{"formula": "ZrMoSi(100)", "sg": "Pnma", "case": "film thickness 3.5 Å", "xc": "BLYP", "remark": "doubtful: it includes the strain energy of another functional's geometry", "specific surface energy [J m⁻²]": 2.1}